DFT results

Crystal  Space group  System  Theory  Remark  Result  measured
(112̄0)-oriented SiWN₂ surface  P3m1, No. 156  t_film = 7.2 Å  DFT (PBE)  -  DOS near E_F (about ±0.2 eV) 0.194 states/eV per atom  -
AgGaTe₂  I4̄2d, No. 122  gallium-site tin (Sn(Ga)), 1/8 substitution  PBE0  -  max. atomic spin moment m_s 0.107 Bohr magnetons  -
WCrSi4  Cmmm  -  SevenNet-0 (machine-learned potential)  -  ΔH_f -0.37 eV/atom  -
ZrOS  P213  (001) surface, 8.5 Å film  DFT (LDA)  -  surface energy σ 1.69 J/m2  -
CrB4  Immm  (110) surface, 7.3 Å film  DFT (LDA)  -  work function φ 5.47 eV  -
(001)-oriented MgGeO₃ surface  C2/m, No. 12  t_film = 18.7 Å  DFT (PBEsol)  -  average distance from each atom to its closest neighbor 1.875 angstrom; vertical distance between the film's topmost and bottommost nuclei 16.70 angstrom; minimum nearest-neighbour distance 1.739 angstrom  -
(001)-oriented TiO₂ surface  Pnma, No. 62  t_film = 9.0 Å  DFT (PBEsol)  -  E_vac − E_CBM 4.03 eV  TiO2 (rutile, P42/mnm): electron affinity 4 eV
CdHgSTe  P3m1, No. 156  neutral cadmium-on-tellurium antisite (Cd(Te)), biaxial ε_∥ = +0.8%, (0001) plane in the ordered lattice's basis, cell size 36 atoms, μ_i at pure-element values  DFT (PBE)  doubtful: it includes the strain energy of another functional's geometry  formation enthalpy 2.02 eV  -